Simulation summary

We ran DFT-r2SCAN on (0001) cleavage with Ir replacing Ru atoms at the fracture plane in hexagonal ruthenium metal in P6₃/mmc (3.95 Ir atoms/nm² (1 per 4 primitive surface cells), charge-neutral supercell, cleaved between atomic layers 2.13 Å apart, Ir on the relaxed cleavage surface) and found that its net Bader charge of iridium is -0.46 e, its shortest iridium-ruthenium distance is 2.6 angstrom and its height of iridium relative to the outermost substrate atom is 0.02 angstrom.
We ran DFT-r2SCAN on an Ir atom inserted into amorphous TiSi₂O₆ (for q = +3, averaged over cells with only the lowest-energy site of each counted) (remark: a learned potential made the glass) and found that its QB(Ir) is 1.42 e and its N↑ − N↓ is 0.0 μ_B.